Al<sub>2</sub>Co<sub>15</sub>Ce<sub>2</sub> (space group R-3m, rhombohedral) by r2SCAN => volume magnetization μ<sub>0M</sub> 1.02 T, spin polarization of the density of states at the Fermi level -52 %
C22H32MnN12O10 (space group P-1) by r2SCAN+rVV10 => volume magnetization μ<sub>0M</sub> 0.087 T